Computed values

Within r2SCAN, rock-salt zirconium nitride is found to have a G of 157 GPa and a Young's modulus E of 392 GPa. When it is measured, the shear modulus is 157 GPa (cubic rocksalt) and the Young's modulus is 510 GPa (fcc).